* Zn2IrHf3 (space group P-3m1, trigonal): r²SCAN product of resistivity and electron mean free path along the least favourable axis 21.9 ×10⁻¹⁶ Ω m²
* RuNpCu2O8 (space group Cmmm, orthorhombic): r2SCAN+U mean Cu Bader volume 8.6 Å³, mean Np Bader volume 14.0 Å³, mean Ru Bader volume 9.6 Å³, mean O Bader volume 11.7 Å³
* Fe2ZnBa3O9 (space group P-3m1, trigonal): r2SCAN+U on-site magnetic moment m_Zn -0.06 μ_B, on-site magnetic moment m_Fe 3.15 μ_B
* In7Au2Sr3 (space group R-3m, rhombohedral): r²SCAN ε″ (interband, 0.5 eV) 85, ε″ (interband, 0.75 eV) 53, ε″ (interband, 1 eV) 41, ε″ (interband, 1.25 eV) 33, ε″ (interband, 1.5 eV) 27, ε″ (interband, 2 eV) 15
* Ta4FePt (space group P4/mcc): r²SCAN mean-field ordering temperature 396 K, Curie–Weiss temperature 396 K, magnon bandwidth 475 meV
* ScYLa2Te4 (space group P2/m, monoclinic): r2SCAN+rVV10 reflectance at a wavelength of 450 nm 15 %, reflectance at a wavelength of 550 nm 16 %, reflectance at a wavelength of 633 nm 30 %, reflectance at a wavelength of 650 nm 32 %
* GaWHf (space group Pmmn, orthorhombic): r²SCAN principal EFG component Vzz at the Ga site 4.42 ×10²¹ V/m², asymmetry parameter of the electric field gradient at Ga 0.74, abs(CQ) for Ga 18.3 MHz, highest NQR transition frequency for Ga 9.94 MHz
* Bi2RhZr4 (space group I4/mcm, tetragonal): r²SCAN electronic density of states N(EF) with SO coupling 0.46 per eV per atom